According to HSE06 hybrid DFT, Ca2MoO5 (C2) has a unit-cell edge length a of 10.46 Å, a b-axis lattice constant of 4.361 Å, a unit-cell parameter c of 6.427 Å, a ρ_calc of 3.518 g/cm^3, a mean nearest-neighbour (NN) spacing of 1.941 Å and an angle β between the conventional lattice vectors a and c of 124.5 degrees.
At the r2SCAN+D3(BJ) level, the neutral point defect V_Hf (site 1 of 2) in CuInHf2O6 (No. 146) (supercell size: 40 atoms, reference: pure elements) (remark: doubtful) shows a defect formation enthalpy ΔHf of 9.5 eV.
At the DD-r2SCANH level, K2PdO2 (No. 36) shows a computed maximum bandgap in the neighbourhood of the Fermi energy of 4.337 eV and a computed electronic gap between occupied and empty levels of 4.337 eV.
At the r2SCAN meta-GGA level, the (100) surface of Sc2Cu2In (P4/mbm) (14.3 Å film) shows an E_vac − EF of 3.4 eV.
According to DFT (PBEsol), Sc4Ni2ZnGa (No. 166) has a softest optical mode frequency at q = 0 (negative if unstable) of 63.54 cm-1.
According to r2SCAN meta-GGA, a (11-20) slab of BaLaPd2P2 (No. 164) (slab thickness = 6.3 Å) has a mean nearest-neighbour (NN) spacing of 2.630 Å, a film thickness (nucleus to nucleus) of 4.573 Å and a minimum atomic pair distance r_min of 2.365 Å.
According to r2SCAN meta-GGA, the point defect Ru_Pt in PtCu3 (No. 221) (sublattice concentration 1/8) has a unit-cell edge length a of 3.681 Å, a ⟨d⟩ from the doped site to its 12 NNs of 2.591 Å and a lattice volume change on a per-atom basis of -0.207 %.
According to DFT (PBEsol), InGa6P3As4 (No. 160) (remark: doubtful: it relaxed to a cell whose proportions differ from the given one's by over 8%) has a computed maximum bandgap in the neighbourhood of the Fermi energy of 0.594 eV and a computed electronic gap between occupied and empty levels of 0.594 eV.